Simulation summary

crystal; space group; method; remark; energy of mixing from GeO2 and TiO2 in the Pbcn structure [meV/atom]
Ti₃GeO₈; #3; PBE; doubtful: it includes the strain energy of another functional's geometry; 5.741